{"formula": "K5RbS6", "sg": "Amm2", "case": "-3% biaxial strain in the (100) plane", "xc": "DFT (PBE)", "strain-induced change in total energy [meV per atom]": 6.513, "half-trace of the in-plane stress tensor (compression negative) [GPa]": -1.084}